Sb2SSeTe (P21/m), +1% biaxial strain in the (010) plane by HLE16 -> calculated smallest direct gap 0.869 eV
cubic Rb2MgCdF6 (Fm-3m) by HSE -> calculated smallest direct gap 7.379 eV
In8P7As (F-43m) by GFN1-xTB (tight binding) -> GH 23.91 GPa, Young's modulus (Voigt–Reuss–Hill average) 63.98 GPa, elastic modulus C11 87.07 GPa, elastic modulus C12 55.10 GPa, elastic modulus C44 31.33 GPa, VRH Poisson's ratio 0.338
rhombohedral CdZnSeTe (R3m) by PET-OMAD-S (machine-learned potential) -> enthalpy of formation -0.50 eV/atom